First-principles data

Ir₃O₄ [Fd3̄m, no. 227] was studied in DFT (LDA), where its theoretical E_g equals 0.00 eV.
Al₂In₂S₅O [C2, no. 5] (+2% uniaxial strain along [100], other dimensions held) was studied in HSE06@PBE, where its theoretical E_g equals 1.58 eV.
ZnSn₂CdO₄ [P4mm, no. 99] was studied in optB88-vdW, where its theoretical E_g equals 0.19 eV.
Within B3LYP+D4, ordered Cd₀.₅Zn₀.₅O [P3m1, no. 156] (on the lattice of MgZnO2) is found to have a theoretical E_g of 1.93 eV.